Calculated properties

* HfZr2CN2 in P3m1: PBEsol electronic DOS in a window of about ±0.4 eV centered on the Fermi energy 0.290 states/eV per atom
* Fe3Sn, (0001) film, about 8 Å thick: WC magnetic moment per atom 1.67 Bohr magnetons per atom
* (10-10)-oriented ordered ZnS0.5Se0.5 surface in P63mc, 6.7 Å film: PBE0@PBE computed VBM–CBM gap 3.61 eV
* ordered Cd0.5Zn0.5Te in P-4m2: r2SCAN hole effective mass (harmonic mean over directions) 0.220 m_0